We ran rev-vdW-DF2 on solid Cr(C5H5)(allyl)(CO)2 (P21/c molecular crystal, primitive cell of 8 formula units, disorder represented by an ordered model) and found that its mean Cr-C bond length is 2.117 Å, its shortest intermolecular O-H contact is 2.29 Å, its shortest intermolecular C-H contact is 2.57 Å, its shortest intermolecular C-C contact is 3.21 Å and its shortest intermolecular Cr-C contact is 4.37 Å.